Compound  Symmetry  Case  Functional  Result
trigonal TiSi₃C₄  P3m1, No. 156  +0.8% uniaxial strain along [1-100]  GAM  ΔE vs. the undeformed cell 0.766 meV/atom; axial stress under uniaxial loading (tensile positive) 3.105 GPa
tetragonal Fe₇Ga  I4/mmm, No. 139  +3% biaxial strain in the (110) plane, other dimensions held  MACE-MPA-0 (machine-learned potential)  ΔE vs. the undeformed cell 25.15 meV/atom; average in-plane stress (σxx + σyy)/2 (tensile > 0) 10.51 GPa
chalcopyrite CuBSe2  I-42d  -4.5% biaxial strain in the (100) plane, other dimensions held  DFT-PBEsol  ΔE vs. the undeformed cell 52.40 meV/atom; average in-plane stress (σxx + σyy)/2 (tensile > 0) -12.44 GPa
monoclinic yttrium(III) oxide  C2/m, No. 12  +2.25% uniaxial strain along [100]  DFT-PBEsol  ΔE vs. the undeformed cell 2.763 meV/atom; axial stress under uniaxial loading (tensile positive) 2.951 GPa
monoclinic Sr₄GeTeI₂  P2/m, No. 10  -1.5% uniaxial strain along [100]  r²SCAN-L  ΔE vs. the undeformed cell 1.256 meV/atom; axial stress under uniaxial loading (tensile positive) -0.611 GPa
ScZn2  P6/mmm  -3% biaxial strain in the (0001) plane, other dimensions held  PET-OMat-S (machine-learned potential)  ΔE vs. the undeformed cell 23.01 meV/atom; average in-plane stress (σxx + σyy)/2 (tensile > 0) -7.576 GPa
orthorhombic TiGeO₄  Cmmm, No. 65  +1.5% uniaxial strain along [001]  DFT-r2SCAN  ΔE vs. the undeformed cell 2.785 meV/atom; axial stress under uniaxial loading (tensile positive) 6.147 GPa
Al4P3As  P-4m2  +1.6% uniaxial strain along [100]  GFN1-xTB (tight binding)  ΔE vs. the undeformed cell 1.581 meV/atom; axial stress under uniaxial loading (tensile positive) 1.447 GPa
NaGeO6I  P312  -3% biaxial strain in the (0001) plane  AM05  ΔE vs. the undeformed cell 23.86 meV/atom; average in-plane stress (σxx + σyy)/2 (tensile > 0) -9.832 GPa
Cu3AsSe4  I-42m  -0.8% uniaxial strain along [001]  DFT-HSE06  ΔE vs. the undeformed cell 0.192 meV/atom; axial stress under uniaxial loading (tensile positive) -0.357 GPa
orthorhombic ordered Sn₀.₂₅Si₀.₇₅  Cmcm, No. 63  -1% biaxial strain in the (001) plane  PET-OMAD-S (machine-learned potential)  ΔE vs. the undeformed cell 1.879 meV/atom; average in-plane stress (σxx + σyy)/2 (tensile > 0) -1.315 GPa
rhombohedral strontium fluorotitanate (SrTiF₆)  R3̄m, No. 166  -0.75% biaxial strain in the (0001) plane  MACE-MPA-0 (machine-learned potential)  ΔE vs. the undeformed cell 0.509 meV/atom; average in-plane stress (σxx + σyy)/2 (tensile > 0) -0.816 GPa
CaFe2O4-type strontium indium oxide  -  +1.6% biaxial strain in the (001) plane  PET-MAD-S 1.6+D3(BJ) (machine-learned potential)  ΔE vs. the undeformed cell 5.167 meV/atom; average in-plane stress (σxx + σyy)/2 (tensile > 0) 3.839 GPa
trigonal KSrRhF₆  P312, No. 149  +0.5% biaxial strain in the (11-20) plane  SevenNet-l3i5 (machine-learned potential)  ΔE vs. the undeformed cell 0.152 meV/atom; average in-plane stress (σxx + σyy)/2 (tensile > 0) 0.282 GPa
KInCl3  R3  -1% biaxial strain in the (0001) plane  DFT-PBEsol  ΔE vs. the undeformed cell 0.460 meV/atom; average in-plane stress (σxx + σyy)/2 (tensile > 0) -0.239 GPa
In4As2PSb  I-4  +1% biaxial strain in the (001) plane  r²SCAN+D4  ΔE vs. the undeformed cell 1.377 meV/atom; average in-plane stress (σxx + σyy)/2 (tensile > 0) 0.751 GPa
rhombohedral ordered In₀.₆Ga₀.₄As₀.₈Sb₀.₂  R3m, No. 160  +2% biaxial strain in the (0001) plane  MACE-MPA-0 (machine-learned potential)  ΔE vs. the undeformed cell 6.509 meV/atom; average in-plane stress (σxx + σyy)/2 (tensile > 0) 1.793 GPa
B20 cobalt monosilicide  -  +1.2% uniaxial strain along [110]  DFT (LDA)  ΔE vs. the undeformed cell 1.532 meV/atom; axial stress under uniaxial loading (tensile positive) 3.934 GPa
BeHg2Zn2Se5  I-4m2  -2.4% uniaxial strain along [100]  PET-OMAD-S+D3(BJ) (machine-learned potential)  ΔE vs. the undeformed cell 2.679 meV/atom; axial stress under uniaxial loading (tensile positive) -1.578 GPa
chalcopyrite Ga₀.₅Al₀.₅N  -  +2.4% biaxial strain in the (100) plane, other dimensions held  DFT-r2SCAN  ΔE vs. the undeformed cell 16.56 meV/atom; average in-plane stress (σxx + σyy)/2 (tensile > 0) 9.907 GPa
rhombohedral ordered Mg₀.₄Cd₀.₆Se₀.₆Te₀.₄  R3m, No. 160  -3.6% uniaxial strain along [0001]  DFT-PBEsol  ΔE vs. the undeformed cell 6.233 meV/atom; axial stress under uniaxial loading (tensile positive) -1.798 GPa
tetragonal Ta₄AlW₅  P4/mmm, No. 123  -0.5% biaxial strain in the (001) plane  SevenNet-0 (machine-learned potential)  ΔE vs. the undeformed cell 0.455 meV/atom; average in-plane stress (σxx + σyy)/2 (tensile > 0) -0.842 GPa
beta-tellurium(VI) oxide  -  -3% biaxial strain in the (0001) plane  PET-MAD-S 1.6+D3(BJ) (machine-learned potential)  ΔE vs. the undeformed cell 12.25 meV/atom; average in-plane stress (σxx + σyy)/2 (tensile > 0) -6.141 GPa
beta-BaHfP₂O₈  -  -0.75% biaxial strain in the (0001) plane  MACE-MPA-0 (machine-learned potential)  ΔE vs. the undeformed cell 1.149 meV/atom; average in-plane stress (σxx + σyy)/2 (tensile > 0) -1.578 GPa
monoclinic Ag₃AlGa₂O₆  C2/m, No. 12  +2% uniaxial strain along [001], other dimensions held  DFT-PBEsol  ΔE vs. the undeformed cell 5.676 meV/atom; axial stress under uniaxial loading (tensile positive) 7.657 GPa
monoclinic Sc₆Bi₂SbS₃  C2/m, No. 12  -1.6% uniaxial strain along [010]  MACE-MPA-0 (machine-learned potential)  ΔE vs. the undeformed cell 1.292 meV/atom; axial stress under uniaxial loading (tensile positive) -1.188 GPa
orthorhombic LaBrI₂  Cmcm, No. 63  +3% biaxial strain in the (010) plane, other dimensions held  rVV10  ΔE vs. the undeformed cell 14.02 meV/atom; average in-plane stress (σxx + σyy)/2 (tensile > 0) 1.871 GPa
tetragonal mercuric telluride (HgTe)  P4₂/mnm, No. 136  +1.5% biaxial strain in the (001) plane  PBE0  ΔE vs. the undeformed cell 2.821 meV/atom; average in-plane stress (σxx + σyy)/2 (tensile > 0) 0.810 GPa
rock salt tin monotelluride  Fm3̄m, No. 225  +2% uniaxial strain along [110]  BEEF-vdW  ΔE vs. the undeformed cell 2.002 meV/atom; axial stress under uniaxial loading (tensile positive) 0.944 GPa
orthorhombic RuRhPtAl₃  Amm2, No. 38  +3% biaxial strain in the (001) plane, other dimensions held  PET-OMAD-S (machine-learned potential)  ΔE vs. the undeformed cell 30.90 meV/atom; average in-plane stress (σxx + σyy)/2 (tensile > 0) 11.46 GPa
rhombohedral Ba₃NiO₄  R3̄c, No. 167  +1.2% uniaxial strain along [11-20]  MACE-MPA-0+D3(BJ) (machine-learned potential)  ΔE vs. the undeformed cell 0.791 meV/atom; axial stress under uniaxial loading (tensile positive) 1.103 GPa
monoclinic ordered Mg₀.₅Zn₀.₂₅Cd₀.₂₅Se  Cm, No. 8  +3% biaxial strain in the (010) plane, other dimensions held  DFT-PBEsol  ΔE vs. the undeformed cell 16.20 meV/atom; average in-plane stress (σxx + σyy)/2 (tensile > 0) 3.177 GPa